First-principles data

crystal & space group & system & theory & remark & result & measured \\
\hline
C5H4N2O3Se2 & #2 & at 6 GPa & PET-OMAD-S+D3(BJ) (machine-learned potential) & - & average volume per atom 9.2 A^3/atom & - \\
Sc3ZnN & #63 & - & GGA-PBEsol & - & mean density of states in a window of roughly ±0.2 eV centred on E_F 0.961 states/eV per atom & - \\
CrFeB4 & #191 & - & r2SCAN meta-GGA & doubtful: it relaxed to a cell whose proportions differ from the given one's by over 8% & average volume per atom 8.0 A^3/atom & - \\
ZrSiSe4 & #141 & - & HSE06 hybrid DFT & - & D_calc 4.872 g/cm³; mean NN distance 2.348 Å; length of lattice vector a 8.723 Å; c lattice constant 7.799 Å; average distance from the Se site to the atoms in its nearest-neighbour shell 2.259 Å & - \\
weberite-type La3NbO7 & #62 & - & HSE06 hybrid DFT & - & E_f -3.42 eV per atom & - \\
Sr2IrO4 & #10 & - & HSE06 hybrid DFT & doubtful & computed E_g 1.26 eV & Sr2IrO4 (I41/acd): band gap = 0.24 eV \\
Cd4Sn2SeTe5 & P3m1 & on the lattice of Pb4Sn2SeTe5 & GGA-PBEsol & - & mean density of states in a window of roughly ±0.4 eV centred on E_F 0.179 states/eV per atom & - \\
Na2SnBr4 & Cmmm & - & WC & - & E_f -1.46 eV per atom & - \\
Ce2Ir3PdSi4 & #115 & - & GGA-PBEsol & - & mean density of states in a window of roughly ±0.2 eV centred on E_F 1.048 states/eV per atom; spin polarisation of the electronic states near the Fermi level 11.70 %; Hill-averaged shear modulus G_H 58.48 GPa; Young's modulus (Voigt–Reuss–Hill average) 158.0 GPa; elastic stiffness coefficient c11 245.5 GPa; elastic stiffness coefficient c12 117.5 GPa & - \\
MgNa2SnS4 & #82 & - & r2SCAN meta-GGA & without LO-TO splitting & ω_max(Γ) 364 cm⁻¹ & - \\
SrAg2Ga3 & #191 & - & r2SCAN meta-GGA & - & E_f -0.29 eV per atom & - \\
Nb3CrAl2Ge2 & #156 & - & PET-OMat-S (machine-learned potential) & not the ground state & average volume per atom 16.6 A^3/atom & - \\
Al4PSb3 & R3m & - & SevenNet-l3i5 (machine-learned potential) & - & E_f -0.24 eV per atom & - \\
Al4GaNP4 & #44 & uniaxial [001] strain of +1% & TASK & - & computed E_g 1.34 eV & - \\
Hf2Zr2RuRh3 & #6 & Amm2 atomic arrangement with 40% mixed pairs & r2SCAN+SOC & - & mean density of states in a window of roughly ±0.4 eV centred on E_F 0.428 states/eV per atom & - \\
GaPdMn2N & #123 & - & PET-OMat-S (machine-learned potential) & not the ground state & E_f -0.22 eV per atom & - \\
Ba2Cu2Cd2Te5 & #1 & at 1 GPa & GGA-PBEsol & - & average volume per atom 29.4 A^3/atom & - \\
Ni4CuAl3 & #47 & - & SevenNet-0 (machine-learned potential) & - & average volume per atom 11.8 A^3/atom & - \\
Cr3B4 & #71 & uniaxial [001] strain of -2.4% & v2-sregTM & - & computed E_g 0.00 eV & unstrained Cr3B4 (Immm): band gap = 0 eV (metallic, no gap) \\
YGe & #194 & wurtzite starting geometry & HSE06 hybrid DFT & - & computed E_g 0.00 eV & YGe (Cmcm): band gap = 0 eV (metallic, no gap) \\
RuPtP & #216 & - & PET-OMAD-S (machine-learned potential) & - & average volume per atom 14.2 A^3/atom & - \\
Hf6CrOsRu4 & #71 & - & PET-OMat-S (machine-learned potential) & - & K_0 180 GPa & - \\
Hf5In11 & P4mm & - & r2SCAN meta-GGA & - & mean density of states in a window of roughly ±0.4 eV centred on E_F 0.373 states/eV per atom & - \\
Fe2Sb3 & #167 & (0001) in-plane biaxial strain of +1.5% & rVV10 & - & mean density of states in a window of roughly ±0.2 eV centred on E_F 0.883 states/eV per atom; spin polarisation of the electronic states near the Fermi level -19.50 %; largest single-site spin moment (m_max) 0.802 μ_B & - \\